Computed values

r2SCAN0 run on RuY8Si7O28 in Cm finished: volume = 13.1 Å^3/atom
r2SCAN with independent particles and HSE06's gap run on SnAg2BaS4 in I222, gap: HSE06, wavelength: 589, thickness: 500 finished: polarization anisotropy of the absorption onset = 0.25 eV, absorption coefficient at 589 nm = 0.12 per μm, maximum theoretical power conversion efficiency (PCE) of a solar absorber layer 500 nm thick = 5.3 %, independent-particle electronic dielectric constant = 5.83
GW (G₀W₀@r2SCAN) run on PbRb2O2 in P-1, start: r²SCAN finished: calculated bandgap energy = 3.50 eV
r2SCAN+U run on TiV3O9 in P21/c finished: volume = 12.9 Å^3/atom
revTPSS run on ZnTi6N4 in Cmcm finished: theoretical density = 5.51 g/cm3, DOS at the Fermi level = 0.48 per eV per atom
DFT-HSE06 run on NbScDy2O7 in Imma (remark: 4f levels left out) finished: calculated bandgap energy = 3.96 eV
DFT-r2SCAN run on Ga3Cu2Ba in Cmcm finished: theoretical density = 7.03 g/cm3, energy above the lowest-energy combination of other phases = -5 meV atom⁻¹, cohesion energy = 3.42 eV per atom, DOS at the Fermi level = 0.22 per eV per atom
RPA, on RPBE's structures run on Ir5Mo3(100) in Amm2 finished: ΔE_ads of CO at the RPA level = -1.63 eV
DFT-r2SCAN run on InYSe3 in R3m finished: calculated bandgap energy = 0.98 eV
DFT-HSE06 run on ordered Sr0.5Ca0.5S in P4/mmm finished: calculated bandgap energy = 3.44 eV
DFT-r2SCAN run on ZrHfPb2O6(01-12) in R3 finished: surface energy per unit area = 1.10 J/m2
DFT-HSE06 run on CaNbO3 in Pnma finished: volume = 12.2 Å^3/atom
r2SCAN+U+rVV10 run on VTcOF5·4H2O in P2_1 (remark: the magnetic order is undecided) finished: largest atomic magnetic moment = 1.39 μ_B, saturation magnetic polarisation J_s = 0.07 T, E(lowest non-FM order) − E(FM) = -36 meV per magnetic atom
r2SCAN+rVV10 run on RuTh3Te2 in P4/mmm finished: theoretical density = 10.99 g/cm3, energy above the lowest-energy combination of other phases = 263 meV atom⁻¹, cohesion energy = 5.95 eV per atom, DOS at the Fermi level = 0.90 per eV per atom
DFT-r2SCAN run on Mg3NF3 in Pm-3m, (100) surface finished: surface energy per unit area = 0.90 J/m2
DFT-r2SCAN run on Mo2Y2C3 in C2/m finished: theoretical density = 6.49 g/cm3, energy above the lowest-energy combination of other phases = -58 meV atom⁻¹, cohesion energy = 6.50 eV per atom, DOS at the Fermi level = 0.22 per eV per atom
DFT-r2SCAN run on Ta3B2(201) in P4/mbm finished: work function φ = 4.45 eV
r2SCANh run on OsTi15S32 in C2/m finished: E_form = -1.43 eV per atom
DFT-r2SCAN run on GaYGe in P6_3/mmc finished: theoretical density = 6.22 g/cm3, energy above the lowest-energy combination of other phases = 48 meV atom⁻¹, cohesion energy = 4.30 eV per atom, DOS at the Fermi level = 0.30 per eV per atom
DFT-r2SCAN run on Sn2Ti3O10(010) in Cmm2 finished: ionization energy = 7.73 eV
DFT-HSE06 run on GaAl2N3 in Cmc21 finished: smallest vertical energy difference, up to 5 eV, between the electron band and the next band near the conduction band edge in HSE06 = 1.52 eV
r2SCAN+rVV10 run on Zn2Rh3Sr in P6/mmm finished: E_form = -0.36 eV per atom
RPBE run on Ga6V2Hf3(101) in Pmmn, slab: large finished: DFT (RPBE) adsorption energy for H* = -0.89 eV
DFT (LDA) run on chalcopyrite MgSnAs2 in I-42d finished: E_form = -0.28 eV per atom